Calculations on a neutral V(Si) center (site 2 of 2) in Mo8Ti2Ge3Si3 (space group P1) (32-atom cell) with r²SCAN yield an average outward breathing displacement of the defect's nearest neighbours of -0.035 Å and a maximum host-atom displacement of 0.162 Å.

Calculations on Sn3Ge4C (11-20) (space group P3m1) (4.0 Å film) with r²SCAN yield a nearest-neighbor distance averaged over all atoms of 2.318 Å, a film thickness (nucleus to nucleus) of 3.973 Å and a separation of the closest pair of atoms of 1.855 Å.

With HSE06, we obtain for a neutral N interstitial in BaPtPd2Ga4 (space group R-3m) (32-atom cell, from the pure elements) (remark: doubtful: it includes the strain energy of another functional's geometry) an E_f of 1.31 eV.

Calculations on the (110) surface of GaAlNP (space group Pmc21) (15.2 Å film) with HSE06 yield an ionization energy of 5.66 eV.

Calculations on a neutral B(i) center in TiZr4HfSi4 (space group P4/m) (30-atom cell, from the pure elements) with LDA (remark: doubtful: it includes the strain energy of another functional's geometry) yield an E_f of -1.11 eV.

Calculations on Ni8Ti (space group I4/mmm) with SOGGA yield a magnetic moment per atom of 0.22 μB per atom.

Calculations on Cu3NiCo2 (11-20) (space group P3m1) (3.7 Å film) with HSE06 (remark: doubtful: it includes the strain energy of another functional's geometry) yield a surface energy per unit area of 1.58 J/m2.

With PBEsol, we obtain for a neutral v(H) center in γ-vanadium dihydride (24-atom cell) an average DOS within approximately ±0.4 eV of the Fermi level of 0.496 states/eV per atom.